Simulation summary

## KHoP4O12 (C2/c), at 600 K
r²SCAN results
frequency ω at which the normalized cumulative κ_L of 100 nm grains reaches 50%: 72 1/cm
frequency ω at which the normalized cumulative κ_L of 100 nm grains reaches 90%: 805 1/cm

## Ga1 S1 (#160), temp. 300 K
r²SCAN+rVV10 results
frequency below which phonons contribute 50% of κ_L: 72 1/cm
frequency below which phonons contribute 90% of κ_L: 133 1/cm